HO6Ti2V in P2_1/c by DFT-HSE06 => magnitude of the largest V magnetic moment within atomic spheres 1.51 μB
BaCr2O8Pa in P-1 by DFT-HSE06 => magnitude of the largest Cr magnetic moment within atomic spheres 1.43 μB
CrInO6Sb in P4_2nm by DFT-HSE06 => magnitude of the largest Cr magnetic moment within atomic spheres 1.75 μB
CoCr2GeO6 in R3 by DFT-HSE06 => magnitude of the largest Co magnetic moment within atomic spheres 2.56 μB, magnitude of the largest Cr magnetic moment within atomic spheres 2.50 μB
Cs2LiCrO4 in Cc by DFT-HSE06 => magnitude of the largest Cr magnetic moment within atomic spheres 0.78 μB
LaMoO4 in P4/nbm by DFT-HSE06 => magnitude of the largest Mo magnetic moment within atomic spheres 0.47 μB
MnO4Te in P2/c by DFT-HSE06 => magnitude of the largest Mn magnetic moment within atomic spheres 4.19 μB
La2NiS5Sc in Cmc2_1 by DFT-HSE06 => magnitude of the largest Ni magnetic moment within atomic spheres 0.90 μB
Ba2CuI2O2 in I4/mmm by DFT-HSE06 => magnitude of the largest Cu magnetic moment within atomic spheres 0.66 μB
Ca2HfO6V in C2/m by DFT-HSE06 => magnitude of the largest V magnetic moment within atomic spheres 0.78 μB
Rb3TlMn2Br8 in P-3m1 by DFT-HSE06 => magnitude of the largest Mn magnetic moment within atomic spheres 4.37 μB
BaCr2(SeO3)4 in P-1 by DFT-HSE06 => magnitude of the largest Cr magnetic moment within atomic spheres 2.46 μB
Ag3Cl8Pd in R-3m by DFT-HSE06 => magnitude of the largest Ag magnetic moment within atomic spheres 0.19 μB, magnitude of the largest Cl magnetic moment within atomic spheres 0.15 μB
Tl2CoF6 in C2/m by DFT-HSE06 => magnitude of the largest Co magnetic moment within atomic spheres 3.13 μB, magnitude of the largest Tl magnetic moment within atomic spheres 0.17 μB, magnitude of the largest F magnetic moment within atomic spheres 0.14 μB
CuNi2Mn3(PO4)6 in P1 by DFT-HSE06 => magnitude of the largest Mn magnetic moment within atomic spheres 3.26 μB, magnitude of the largest Ni magnetic moment within atomic spheres 1.76 μB, magnitude of the largest Cu magnetic moment within atomic spheres 1.20 μB
Br8In2SrU in P-1 by DFT-HSE06 => magnitude of the largest U magnetic moment within atomic spheres 1.94 μB
CuCrO3 in C2/m by DFT-HSE06 => magnitude of the largest Cr magnetic moment within atomic spheres 1.77 μB, magnitude of the largest Cu magnetic moment within atomic spheres 0.76 μB, magnitude of the largest O magnetic moment within atomic spheres 0.19 μB
C12H16I3KMnO15 in P1 by DFT-HSE06 => magnitude of the largest Mn magnetic moment within atomic spheres 4.29 μB
TlUCl6 in C2/m by DFT-HSE06 => magnitude of the largest U magnetic moment within atomic spheres 1.06 μB
O12Tb6Tc in R-3 by DFT-HSE06 (remark: 4f moments left out) => magnitude of the largest Tc magnetic moment within atomic spheres 0.57 μB
La3Mn4O24Sr5W4 in P1 by DFT-HSE06 => magnitude of the largest Mn magnetic moment within atomic spheres 4.20 μB, magnitude of the largest W magnetic moment within atomic spheres 0.36 μB
Rb3Mn2I8 in R-3m by DFT-HSE06 => magnitude of the largest Mn magnetic moment within atomic spheres 4.39 μB
Ca2NiO4 in I4/mmm by DFT-HSE06 => magnitude of the largest Ni magnetic moment within atomic spheres 0.60 μB, magnitude of the largest O magnetic moment within atomic spheres 0.16 μB
AgCl6MgNi in C2/c by DFT-HSE06 => magnitude of the largest Ni magnetic moment within atomic spheres 1.64 μB, magnitude of the largest Ag magnetic moment within atomic spheres 0.39 μB